Calculated properties

Q: What does r2SCAN give for a (011)-oriented surface of ordered Co3Ge0.5Si0.5 in Pmmn?
A: The surface energy is 2.06 J/m².

Task: estimate the RPBE result for the (01-18) surface of In3Te2 in R-3m (remark: perhaps lowered by a distortion).
Answer: surface energy 0.10 J/m²

Task: estimate the r2SCAN result for a (101)-oriented surface of BaSrScGaSnO3 in P4/nmm.
Answer: surface energy 0.65 J/m²

Q: What does r2SCAN+rVV10 give for a (11-2)-oriented surface of (N2O)(SO2F2)2 in P1?
A: The surface energy is 0.12 J/m².

Task: estimate the PBEsol result for the (001) surface of ThCr2Si2-type SrCo2Si2 in I4/mmm (another cut, no spin).
Answer: surface energy 1.26 J/m²

Q: What does r2SCAN+rVV10 give for a (100)-oriented surface of sodium silver tin telluride (NaAgSnTe2) in Pnma?
A: The surface energy is 0.26 J/m².

Task: estimate the r2SCAN result for a (10-16)-oriented surface of WMoSe3S in P-6m2 (remark: may be polar).
Answer: surface energy 0.96 J/m²

Q: What does r2SCAN give for a (001)-oriented surface of ordered TiGe1.5Si0.5 in C2221?
A: The surface energy is 1.74 J/m².

Task: estimate the r2SCAN result for a (102)-oriented surface of yttrium nickel phosphide (YNi4P4) in P4/mmm (spin polarization neglected).
Answer: surface energy 0.96 J/m²

Q: What does r2SCAN give for the (110) surface of Sr2Ru2O7 in Fd-3m?
A: The surface energy is 1.05 J/m².

Task: estimate the r2SCAN+rVV10 result for a (0001)-oriented surface of RbLa4InSb2Te2 in R-3m.
Answer: surface energy 0.49 J/m²

Task: estimate the r2SCAN result for a (110)-oriented surface of Ag8PbMg16CdGa6S32 in P-42m.
Answer: surface energy 0.58 J/m²

Q: What does r2SCAN give for a (001)-oriented surface of intermetallic CoIr2Pt2Al4 in I4/mmm?
A: The surface energy is 1.60 J/m².

Task: estimate the r2SCAN+rVV10 result for a (110)-oriented surface of intermetallic Pt8Cu7In3 in Cmmm.
Answer: surface energy 1.98 J/m²

Q: What does r2SCAN give for a (100)-oriented surface of Be2GeSi5As4 in Cm?
A: The surface energy is 0.51 J/m².

Q: What does r2SCAN+rVV10 give for a (001)-oriented surface of Pb2Bi2Cu2O4TeSe in P4/nmm?
A: The surface energy is 0.21 J/m².